DFT results

Compound & Symmetry & System & Functional & Remark & Conduction-band effective mass [mₑ] & measured \\
\hline
potassium tetrafluorogallate & #119 & - & SCAN & - & 0.66 & - \\
Ge$_{2}$In$_{2}$O$_{5}$ & #164 & - & r²SCAN+rVV10 & - & 0.21 & - \\
PZO & #38 & +2% equibiaxial strain in (001) & GLLB-SC & - & 0.40 & - \\
germanium difluoride & #62 & uniaxial [010] strain of +1.5% & vdW-DF & - & 1.06 & - \\
cubic indium(III) phosphide & #216 & +1.5% [110] uniaxial strain, lateral dimensions fixed & GLLB-SC & - & 0.07 & unstrained InP (zincblende, F-43m): electron mass = 0.077 m_e (300 K) \\
Al$_{4}$AsSb$_{3}$ & #215 & - & PBEsol & - & 0.17 & - \\
Mg$_{2}$Zn$_{2}$S$_{3}$Se & #156 & - & PBEsol & - & 0.18 & - \\
RbLaSn$_{2}$O$_{6}$ & #123 & - & r²SCAN+D3(BJ) & - & 0.23 & - \\
cadmium metastannate & #12 & -2.4% equibiaxial strain in (100) & LAK & - & 0.22 & - \\
lithium indium oxide & #194 & - & r²SCAN & - & 0.33 & - \\
Al$_{6}$AsSb$_{5}$ & #8 & - & SCAN & doubtful & 0.15 & - \\
Sc4SeTe5 & Cm & - & vdW-DF-C09 & - & 0.64 & - \\
TiGeSi2O8 & Immm & +2% biaxial strain in the (100) plane, other dimensions held & PBEsol & - & 0.88 & - \\
MgZn2O3 & P3m1 & -1% uniaxial strain along [1-100] & PBEsol & - & 0.22 & - \\
WMoTe$_{4}$ & #187 & -2.25% equibiaxial strain in (0001) & optB88-vdW & - & 0.42 & - \\
Cd$_{4}$SSe$_{3}$ & #8 & uniaxial [010] strain of +3% & PBEsol & - & 0.07 & - \\